Computed values

Q: What does r2SCAN with HSE06 band edges give for a chlorine substitutional on oxygen in titanium(IV) oxide(B) (lattice site 4i, frac. coords [0.13, 0, 0.5]) (remark: further charges may be stable)?
A: The transition level above valence band (+1/0) is 3.93 eV and the transition level below conduction band (+1/0) is 0.45 eV.

Q: What does HSE06 give for a selenium-site vacancy in ordered ZnTe$_{0.5}$Se$_{0.5}$ (space group No. 115)?
A: The transition level above valence band (+2/0) is 1.07 eV and the transition level below conduction band (+2/0) is 0.92 eV.

Q: What does r2SCAN with HSE06 band edges give for a nitrogen substitutional on oxygen in magnesium orthogermanate (space group No. 74) (lattice site 8i, frac. coords [0.22, 0.25, 0.0]) (remark: further charges may be stable)?
A: The transition level above valence band (0/-1) is 2.66 eV and the transition level below conduction band (0/-1) is 2.27 eV.

Task: estimate the PBE0 result for an aluminum substitutional on silicon in α-quartz silicon(IV) oxide.
Answer: transition level above valence band (+1/0) 0.56 eV and transition level above valence band (0/-1) 1.71 eV

Q: What does HSE06 give for interstitial Ta in LuTaO4 (space group I41/a) (remark: further charges may be stable; From another starting structure this defect rearranged the whole cell, so a lower form exists, its energies are upper limits, and its levels may be wrong)?
A: The transition level above valence band (+5/+3) is 3.62 eV, the transition level below conduction band (+5/+3) is 2.39 eV, the transition level above valence band (+3/+1) is 3.98 eV, the transition level below conduction band (+3/+1) is 2.03 eV, the transition level above valence band (+1/0) is 4.87 eV and the transition level below conduction band (+1/0) is 1.13 eV.

Q: What does r2SCAN+rVV10 with HSE06 band edges give for a tellurium-site vacancy in CuMgInTe$_3$ (space group No. 8) (at (0.5, 0, 0.2), Wyckoff 2a) (remark: further charges may be stable)?
A: The transition level above valence band (+2/0) is 0.08 eV and the transition level below conduction band (+2/0) is 1.34 eV.

Task: estimate the r2SCAN with HSE06 band edges result for a chromium substitutional on zinc in zinc-blende ZnSe.
Answer: transition level above valence band (+2/+1) 0.03 eV, transition level below conduction band (+2/+1) 2.39 eV, transition level above valence band (+1/0) 0.82 eV, transition level below conduction band (+1/0) 1.60 eV, transition level above valence band (0/-1) 2.02 eV and transition level below conduction band (0/-1) 0.39 eV
When ZnSe (F-43m) is measured, the defect level above the valence band is 0.46 eV (for Cr, donor (0/+), substitutional on cation site), the defect level above the valence band is 0.44 eV (for Cr, single donor (0/+)) and the defect level above the valence band is 2.26 eV (for Cr, acceptor (-/0), substitutional on cation site).

Task: estimate the r2SCAN with HSE06 band edges result for a chlorine substitutional on sulfur in strontium thiocyanate (space group No. 15).
Answer: transition level above valence band (+1/-1) 1.55 eV and transition level below conduction band (+1/-1) 3.46 eV

Task: estimate the HSE06 result for a carbon substitutional on oxygen in AlSiO$_3$ (space group No. 162).
Answer: transition level above valence band (+2/+1) 0.79 eV, transition level below conduction band (+2/+1) 6.02 eV, transition level above valence band (+1/0) 1.62 eV, transition level below conduction band (+1/0) 5.19 eV, transition level above valence band (0/-1) 2.50 eV and transition level below conduction band (0/-1) 4.32 eV

Task: estimate the r2SCAN with HSE06 band edges result for interstitial oxygen in CaAs$_2$O$_6$ (space group No. 162).
Answer: transition level above valence band (0/-2) 4.69 eV and transition level below conduction band (0/-2) 1.02 eV

Q: What does HSE06 give for antisite sulfur on the zinc sublattice in ordered Cd$_{0.75}$Zn$_{0.25}$S (space group No. 215)?
A: The transition level above valence band (-1/-2) is 2.14 eV and the transition level below conduction band (-1/-2) is 0.20 eV.

Task: estimate the DD-RSH-CAM result for Na vacancy in KNaSmTaO5 (space group P4/nmm) (remark: 4f levels left out).
Answer: transition level above valence band (+3/+2) 1.55 eV and transition level below conduction band (+3/+2) 5.37 eV